compound  theory  remark  log10 of the forward rate constant in s⁻¹ (200 °C)  log10 of the forward rate constant in s⁻¹ (300 °C)  log10 of the forward rate constant in s⁻¹ (400 °C)  log10 of the backward rate constant in s⁻¹ (300 °C, per site at unit coverages)  log10 of the reaction probability per collision from the gas (300 °C)
SiBr2Cl2* dissociation into SiBr2Cl* and Cl* on the Si-terminated C49-TiSi2(021) surface (a < c < b)  harmonic transition-state theory on r²SCAN+rVV10//rev-vdW-DF2  the same calculation in rev-vdW-DF2 missed its lab check on barriers  5.3  6.6  7.5  -5.1  -7.1